Crystal; Space group; Case; Theory; Remark; Mean outward relaxation of the nearest neighbours around the defect [Å]; Maximum host-atom displacement Δr_max [Å]
VCo2Pt; R-3m; neutral Pt vacancy defect (Va_Pt), periodic cell with 36 atoms; PBEsol; doubtful; -0.060; 0.103
CdHg3Te4; R3m; neutral Hg vacancy defect (Vac_Hg) (site 1 of 3), periodic cell with 32 atoms; r2SCAN; -; -0.234; 0.258
Hf5AgSn3; P63/mcm; neutral Sn vacancy defect (Vac_Sn), periodic cell with 36 atoms; r2SCAN; -; -0.364; 1.910
CdZn6O7; C2; neutral O vacancy defect (Vac_O) (site 2 of 4), periodic cell with 28 atoms; r2SCAN; -; -0.183; 0.189
Zr6AlO; R-3; neutral Al vacancy defect (Vac_Al), periodic cell with 32 atoms; r2SCAN; -; 0.086; 0.160
CaP2O4H4; C2/c; neutral H vacancy defect (Vac_H) (site 1 of 2), periodic cell with 66 atoms; r2SCAN+D3(BJ); -; -0.023; 0.120
Pb4Sn3Se2Te5; Cm; neutral Sn vacancy defect (Vac_Sn) (site 3 of 3), periodic cell with 42 atoms; PBEsol; -; 0.073; 0.181
Ir6CoGa5; Immm; neutral Ga vacancy defect (Vac_Ga) (site 3 of 3), periodic cell with 24 atoms; PBEsol; -; -0.025; 0.066
Zn4SSeTe2; I-4; neutral Te on the S site (Te_S), periodic cell with 32 atoms; r2SCAN; -; 0.216; 0.218
InGa3Al4As8; Pm; neutral In vacancy defect (Vac_In), periodic cell with 64 atoms; r2SCAN; -; -0.359; 0.517
Ta3WS6Se2; Imm2; neutral Se on the S site (Se_S) (next to 2 Ta and 1 W), periodic cell with 24 atoms; r2SCAN+D3(BJ); -; 0.050; 0.061
SnPt2S2Se4; C2/m; neutral Pt-on-S antisite, 27-atom cell; r2SCAN+rVV10; -; -0.114; 0.173